Calculated properties

Na6 Ni3 Si34 [No. 166], temperature: 300, mass of: Na, mass: 28.1 | Boltzmann equation in the hybrid HSE06, with Na's mass set to 28.1 | phonon ⟨Γ/ω⟩ at room temperature (HSE06, BTE, modified mass for one element) 0.92 % | κC/(κP + κC) at room temperature (phonon BTE, HSE06, mass substitution on one element) 6.06 % | 4ph share of the total scattering rate of heat-carrying phonons at room temperature (HSE06 phonon BTE, mass substitution on one element) 10.9 % | MFP above which phonons carry half of the heat at room temperature (HSE06 Boltzmann transport, mass of one element altered) 113.6 nm
Cs2AgNiO4 [Amm2], temperature: 300, mass of: Ag, mass: 197.0 | Boltzmann equation in the hybrid HSE06, with Ag's mass set to 197 | phonon ⟨Γ/ω⟩ at room temperature (HSE06, BTE, modified mass for one element) 4.86 % | κC/(κP + κC) at room temperature (phonon BTE, HSE06, mass substitution on one element) 7.52 % | 4ph share of the total scattering rate of heat-carrying phonons at room temperature (HSE06 phonon BTE, mass substitution on one element) 23.3 % | MFP above which phonons carry half of the heat at room temperature (HSE06 Boltzmann transport, mass of one element altered) 6.8 nm
MgNiO2 [R-3m], temperature: 300, mass of: Mg, mass: 58.7 | Boltzmann equation in the hybrid HSE06, with Mg's mass set to 58.7 | phonon ⟨Γ/ω⟩ at room temperature (HSE06, BTE, modified mass for one element) 1.85 % | κC/(κP + κC) at room temperature (phonon BTE, HSE06, mass substitution on one element) 1.02 % | 4ph share of the total scattering rate of heat-carrying phonons at room temperature (HSE06 phonon BTE, mass substitution on one element) 6.0 % | MFP above which phonons carry half of the heat at room temperature (HSE06 Boltzmann transport, mass of one element altered) 72.4 nm
Mg3VO4 [Pm-3m], temperature: 300, mass of: V, mass: 24.3 | Boltzmann equation in the hybrid HSE06, with V's mass set to 24.3 | phonon ⟨Γ/ω⟩ at room temperature (HSE06, BTE, modified mass for one element) 0.66 % | κC/(κP + κC) at room temperature (phonon BTE, HSE06, mass substitution on one element) 1.31 % | 4ph share of the total scattering rate of heat-carrying phonons at room temperature (HSE06 phonon BTE, mass substitution on one element) 9.5 % | MFP above which phonons carry half of the heat at room temperature (HSE06 Boltzmann transport, mass of one element altered) 75.6 nm